Within r2SCAN+rVV10, an S atom (in FS; bonded to F, and to 4 Ta of the surface) of reacted SF6 (split into FS (on Ta) and 5 × F (on Ta)) on bare Ta(110) (coverage 0.81 per nm²) (remark: other products may be lower) is found to have a d(S–F) of 1.71 Å, a d_min(S_ads–Ta_surf) of 2.36 Å, a d_max(S–Ta) to the surface of 2.66 Å and a Δz above the uppermost heavy atom of the adsorbate-free surface of 1.5 Å.